Compound & Case & Method & Remark & Eckart tunnelling factor κ at 100 °C for the highest TS & Eckart tunnelling factor κ at 200 °C for the highest TS & Eckart tunnelling factor κ at 300 °C for the highest TS & Eckart tunnelling factor κ at 400 °C for the highest TS \\
\hline
gas-phase formation of SiH(CH$_3$)$_2$(NHNH$_2$) and CH$_4$ from SiH(CH$_3$)$_3$ and N$_2$H$_4$ by protonolysis & - & ωB97M-V//ωB97X-D3(BJ) & - & 2.9 & 1.8 & 1.5 & 1.3 \\
the gas-phase reaction Si(CH3)3(OCH3) + SiF(OH)(OSiH3)2 → Si(CH3)3(OSiF(OSiH3)2) + CH3OH & second reactant: a molecular model of a silanol beside a fluoride; surface modeled: silica & ωB97M-V//ωB97X-D3(BJ) & - & 1 & 1 & 1 & 1 \\
gas-phase reaction SiCl(CH3)3 + cyclo[CH2SiH2CH2SiH2] → Si(CH3)3(CH2SiH2CH2SiH2Cl) & second reactant: a molecular model of a carbosilane ring of two Si; surface modeled: a low-k organosilicate & ωB97M-V//ωB97X-D3(BJ) & another of the model's groups binds in the highest saddle, which may lie too low & 1 & 1 & 1 & 1 \\
gas-phase reaction MoH2Cp2 + SiH3NHSiH3 → MoH(N(SiH3)2)Cp2 + H2 & second reactant: a molecular model of an imide bridge; surface modeled: silicon nitride & ωB97M-V//ωB97X-D3(BJ) & - & 1.3 & 1.2 & 1.1 & 1.1 \\
gas-phase oxidative addition of Si$_2$H$_6$ to Rh(CH$_2$CHCH$_2$)(CO) to form Rh(CH$_2$CHCH$_2$)(SiH$_3$)$_2$(CO) & - & ωB97M-V//ωB97X-D3(BJ) & - & 1 & 1 & 1 & 1 \\
gas-phase formation of SiH$_2$ClNHNH$_2$ and HCl from SiH$_2$Cl$_2$ and N$_2$H$_4$ by protonolysis & - & ωB97M-V//ωB97X-D3(BJ) & - & 1 & 1 & 1 & 1 \\
gas-phase reaction MoO2Br2 + SiCl(OSiH3)3 → MoO2BrCl + SiBr(OSiH3)3 & second reactant: a molecular model of a chloride; surface modeled: silica & ωB97M-V//ωB97X-D3(BJ) & - & 1 & 1 & 1 & 1 \\
gas-phase reaction Ru(EtCp)2 + SiH(NH2)3 → RuH(EtCp) + Si(NH2)3(cyclo[C(CH2CH3)CHCHCHCH]) & second reactant: a molecular model of a hydride on nitride; surface modeled: silicon nitride & ωB97M-V//ωB97X-D3(BJ) & another of the model's groups binds in the highest saddle, which may lie too low & 1 & 1 & 1 & 1 \\
gas-phase oxidative addition of Si$_2$H$_6$ to Ni(CO)$_3$ to form Ni(SiH$_3$)$_2$(CO)$_3$ & - & ωB97M-V//ωB97X-D3(BJ) & - & 1 & 1 & 1 & 1 \\
gas-phase reaction CH3CH2SH + SiH(OSiH3)3 → H2 + Si(OSiH3)3(SCH2CH3) & second reactant: a molecular model of a hydride; surface modeled: silica & ωB97M-V//ωB97X-D3(BJ) & - & 3.9 & 2.1 & 1.6 & 1.4 \\
gas-phase formation of AlHF$_2$ and SiH$_3$SiH$_2$F from AlF$_3$ and Si$_2$H$_6$ via ligand exchange & - & ωB97M-V//ωB97X-D3(BJ) & - & 1 & 1 & 1 & 1 \\
gas-phase formation of MoHF$_5$ and AlH$_2$F from MoF$_6$ and AlH$_3$ via ligand exchange & - & ωB97M-V//ωB97X-D3(BJ) & - & 1 & 1 & 1 & 1 \\
gas-phase oxidative addition Rh(C2H4)Cp + NH3 → RhH(C2H4)(NH2)Cp & - & ωB97M-V//ωB97X-D3(BJ) & - & 1.9 & 1.5 & 1.3 & 1.2 \\
gas-phase reaction CH3CH2OH + Si(NH2)4 → NH3 + Si(NH2)3(OCH2CH3) & second reactant: a molecular model of an amino group; surface modeled: silicon nitride & ωB97M-V//ωB97X-D3(BJ) & - & 1.9 & 1.5 & 1.3 & 1.2 \\
addition reaction MoO$_2$I$_2$ + NH$_3$ → MoO(NH$_2$)(OH)I$_2$ in the gas phase & - & ωB97M-V//ωB97X-D3(BJ) & - & 2.6 & 1.7 & 1.5 & 1.3 \\
gas-phase reaction Ru(EtCp)(dmpd) + SiH(NH2)3 → RuH(dmpd) + Si(NH2)3(cyclo[C(CH2CH3)CHCHCHCH]) & second reactant: a molecular model of a hydride on nitride; surface modeled: silicon nitride; dmpd: 2,4-dimethylpentadienyl & ωB97M-V//ωB97X-D3(BJ) & another of the model's groups binds in the highest saddle, which may lie too low & 1 & 1 & 1 & 1 \\
gas-phase reaction Hf(CH3O)(MeCp)2(CH3) + C6H5OH → Hf(OC6H5)(MeCp)2(CH3) + CH3OH & second reactant: a molecular model of a phenolic hydroxyl; surface modeled: an oxidised carbon mask, or a resist & ωB97M-V//ωB97X-D3(BJ) & - & 1 & 1 & 1 & 1 \\
gas-phase reaction Rh(acac)(COD) + SiH$_2$Cl$_2$ → RhH(SiHCl$_2$)(acac)(COD) & acac: acetylacetonate, cod: 1,5-cyclooctadiene & ωB97M-V//ωB97X-D3(BJ) & - & 1 & 1 & 1 & 1 \\
the gas-phase ligand exchange RuCl4 + BH3 → RuHCl3 + BH2Cl & - & ωB97M-V//ωB97X-D3(BJ) & - & 1 & 1 & 1 & 1 \\
gas-phase reaction Hf(CH3O)3Cp + cyclo[OSiH2OSiH2] → Hf(OSiH2OSiH2OCH3)(CH3O)2Cp & second reactant: a molecular model of a siloxane ring of two Si; surface modeled: silica & ωB97M-V//ωB97X-D3(BJ) & - & 1 & 1 & 1 & 1 \\
the gas-phase oxidative addition Pt(acac)2 + NH3 → PtH(acac)2(NH2) & acac: acetylacetonate & ωB97M-V//ωB97X-D3(BJ) & - & 3.1 & 1.9 & 1.5 & 1.4 \\
the gas-phase abstraction RhCl(CO)2 + SiH3 → Rh(CO)2 + SiH3Cl & - & ωB97M-V//ωB97X-D3(BJ) & - & 1 & 1 & 1 & 1 \\
vapor-phase conversion of RuCl2(CO)3 and Si2H6 into RuHCl(CO)3 and SiH3SiH2Cl by exchange of ligands & - & ωB97M-V//ωB97X-D3(BJ) & - & 1 & 1 & 1 & 1 \\
the gas-phase silylation ScCp2Cl + SiH4 → Sc(SiH3)Cp2 + HCl & - & ωB97M-V//ωB97X-D3(BJ) & - & 1 & 1 & 1 & 1 \\
gas-phase ligand exchange Cu(iPr-amd) + AlH(CH3)2 → CuH + Al(iPr-amd)(CH3)2 & iPr-amd: N,N'-diisopropylacetamidinate & ωB97M-V//ωB97X-D3(BJ) & - & 1 & 1 & 1 & 1 \\
the gas-phase ligand exchange BCl3 + Zn(C2H5)2 → BCl2CH2CH3 + Zn(C2H5)Cl & - & ωB97M-V//ωB97X-D3(BJ) & - & 1.1 & 1 & 1 & 1 \\
gas-phase formation of Sn(CH$_3$)Cl$_3$ and Al(CH$_3$)$_2$Cl from SnCl$_4$ and Al(CH$_3$)$_3$ via ligand exchange & - & ωB97M-V//ωB97X-D3(BJ) & - & 1 & 1 & 1 & 1 \\
the gas-phase reaction Si(CH3)3(OCH3) + Si(OH)3(Si(OH)3) → Si(CH3)3(Si(OH)3) + Si(OH)3(OCH3) & second reactant: a molecular model of an oxygen vacancy, which is an Si-Si bond; surface modeled: silica & ωB97M-V//ωB97X-D3(BJ) & - & 1 & 1 & 1 & 1 \\
gas-phase oxidative addition of CH$_4$ to Ru(CO)$_3$ to form RuH(CH$_3$)(CO)$_3$ & - & ωB97M-V//ωB97X-D3(BJ) & - & 1 & 1 & 1 & 1 \\
silylation channel of the gas-phase Rh(CH$_2$CHCH$_2$)(CO)$_2$ + Si$_2$H$_6$ reaction leading to Rh(SiH$_3$)(CO)$_2$ + SiH$_3$CH$_2$CHCH$_2$ & - & ωB97M-V//ωB97X-D3(BJ) & - & 1 & 1 & 1 & 1 \\
silylation channel of the gas-phase CuCl + Si$_2$H$_6$ reaction leading to Cu(SiH$_3$) + SiH$_3$Cl & - & ωB97M-V//ωB97X-D3(BJ) & - & 1 & 1 & 1 & 1 \\
gas-phase formation of SiHI$_3$ and H$_2$ from SiH$_2$I$_2$ and HI by protonolysis & - & ωB97M-V//ωB97X-D3(BJ) & - & 1.5 & 1.3 & 1.2 & 1.1 \\